DFT results

gaseous Ir(SiH3)(CO)4⁻ (doublet, anion of: tetracarbonyl(silyl)iridium) was studied in ωB97X-D3(BJ), where its ∠(C–Ir–Si)_max equals 178 deg.